r²SCAN gives a self-supporting film (orientation (001), thickness 1.17 nm) of tetragonal MoSi2 (moly disilicide) [I4/mmm, No. 139] (9 atomic layers thick, terminated on each side by Si 1.29 Å above the next Mo plane before relaxation, ordered top-side O adsorption at 9.7×10¹⁴ atoms/cm²) (remark: partly reconstructed from the ideal cut) a density of states at the Fermi level (per atom of the conductor) of 0.210 states/(eV atom). rev-vdW-DF2//r²SCAN+rVV10 predicts that the reaction MoCl5 → MoCl4* + Cl* at a full inhibitor layer of bis(dimethylamino)dimethylsilane (bound by SiMe2(NMe2)2 + 2 H* → SiC4H13N* + C2H7N; 2.0 per nm²), less one molecule per cell, on amorphous WO3 with 4.1 OH per nm² (a model of tungsten's native oxide) (1.46 nm² cell) (remark: not checked against measurements; one patch of a glass that a learned potential made) has a reaction energy (from the separated reactants to the adsorbed products) of -1.10 eV. LAK on r²SCAN geometries gives an O atom (neighbours Ga at 1.93 Å (which has 5 O), In at 2.04 Å (5 O), In at 2.05 Å (5 O); 2.11 Å from the defect) at an O vacancy (charge +1; the missing O was bonded to 3 In; nearest metals In at 2.0 Å, In at 2.1 Å, In at 2.5 Å, Ga at 3.4 Å and In at 3.4 Å) in a-In-Ga-O (cation ratio In:Ga = 1:1) (remark: a learned potential made the glass; this form is never the stable one in HSE06) a net s spin on the atom (in its PAW sphere) of 0.005 electrons and a net p spin on the atom (in its PAW sphere) of 0.046 electrons. ωB97M-V//r²SCAN+rVV10 predicts that the reaction C2H4(g) → C2H4* (addition to dangling bonds; one C atom bonds to the bare site) at a bare C atom on otherwise H-covered diamond(111) (a neighbouring C bears H, 0.88 nm² cell) (remark: not checked against measurements) has an adsorption energy before reaction (negative if bound) of -0.23 eV and a reaction energy (from the separated reactants to the product) of -0.67 eV. harmonic transition-state theory on rev-vdW-DF2 gives the formation of CHCHCHCHCH(ad) from an adsorbed Cp ligand on (111)-oriented rhodium (remark: this method missed its lab check on barriers) a log10 of the forward rate constant in s⁻¹ (200 °C) of 1.6, a log10 of the forward rate constant in s⁻¹ (300 °C) of 3.6, a log10 of the forward rate constant in s⁻¹ (400 °C) of 5.0 and a log10 of the backward rate constant in s⁻¹ (300 °C) of 6.3. PBEsol ΔSCF on HSE06 geometries gives a C atom (bonded to 3 Si at 1.79 to 1.80 Å; 2.0 Å from the defect's centre; 5.9 Å into the 4H-SiC from the interface at the C face (000-1) of 4H-SiC) at a Si vacancy (charge -2; spin moment 2 μB; 3.9 Å into the 4H-SiC from the interface at the C face (000-1) of 4H-SiC) in a stack of SiO2/4H-SiC (polar faces, model 4) (remark: atoms' shifts narrowly missed their lab check; one small model of the interface) an initial-state part of the C 1s shift (relative to the same atom without the defect) of -1.86 eV and a final-state (screening) part of the C 1s shift (relative to the same atom without the defect) of -0.52 eV. r²SCAN+rVV10//rev-vdW-DF2 predicts that Mo(CH2CHCH2)Cp(CO)2 adsorbed on Mo(110) precovered with 2.9 CH2CHCH2 per nm² (slab cell with a surface area of 1.75 nm²) (remark: the same calculation in rev-vdW-DF2 missed its lab check on clean surfaces; the layer rearranges into a higher form than its reference, and a lower one may exist; an adsorbed state may be short-lived; it may split as it lands; the search may have missed a lower arrangement of the layer) has a change in adsorption energy from the clean surface (positive if weaker) of 2.89 eV. RPBE//r²SCAN+rVV10 predicts that the reaction GeH2(g) + H* → GeH3* (insertion in a surface bond) at a surface Ge atom next to Ge on H-covered Si(001)-2×1 (2.36 nm² cell) (remark: not checked against measurements) has an adsorption energy before reaction (negative if bound) of -0.39 eV and a reaction energy (from the separated reactants to the product) of -1.79 eV. r²SCAN predicts that an In atom (with a share of the trapped electrons; neighbours O at 2.12, 2.15, 2.18 and 2.62 Å; nearest metal In at 2.72 Å; 2.85 Å from the defect) at interstitial H (charge -1; as a hydroxyl; nearest metals Ga at 2.4 Å, In at 2.5 Å, In at 2.8 Å, Ga at 2.9 Å and Ga at 3.0 Å) in amorphous In-Ga oxide (In:Ga = 1:2) (remark: not checked against measurements; a learned potential made the glass; it may ionize in a larger cell; metals trap two of the electrons, and in HSE06 such forms are almost never as stable as charge +1; without the cell's charged background, about 0.2 eV higher per unit of positive charge; with the core hole its sign may differ) has an initial-state In 1s binding-energy shift (relative to its element's mean in the defect-free film) of -0.24 eV and an initial-state In 1s binding-energy shift (relative to the same atom without the defect) of -0.20 eV. r²SCAN gives orthorhombic TiSi2 (titanium disilicide) [Fddd, No. 70] (C54 structure, axes b < a < c, in compression along [010], other stresses relaxed) a transverse strain (perpendicular to the load and to [100], at 12% compressive strain) of 2.9 %. RPBE on rescaled PBEsol geometries predicts that atomic S_ads on the (100) face of cubic Cu (copper) [Fm-3m, No. 225] (non-reconstructed (9 -1 1) slab, steps ∥ [011], 11.4 Å terraces, 7.6 Å of step per S atom) (remark: not checked against measurements; the binding is too near zero to tell its sign) has a binding energy to the step (from its best terrace site to its best step site, positive if it gathers at steps) of 0.02 eV, a change in the step energy per length (on moving the S from the terrace to the step) of -2 meV/Å, a log10 of the ratio of its best step site's occupancy to its best terrace site's (dilute Boltzmann estimate at 25 °C) of 0.3, a log10 of the ratio of its best step site's occupancy to its best terrace site's (dilute Boltzmann estimate at 200 °C) of 0.2 and a log10 of the ratio of its best step site's occupancy to its best terrace site's (dilute Boltzmann estimate at 400 °C) of 0.1. ωB97M-V//PBE0-D3(BJ) predicts that the gas-phase reaction Zr(NMe2)(OiPr)3 → Zr(NMe2)(OiPr)2 + OiPr (remark: not checked against measurements) has a bond dissociation enthalpy at 298 K of 479.1 kJ/mol, a Gibbs energy of reaction at 298 K and 1 bar of 422 kJ/mol, a Gibbs energy of reaction at 500 K and 1 bar of 380 kJ/mol and a Gibbs energy of reaction at 700 K and 1 bar of 338 kJ/mol.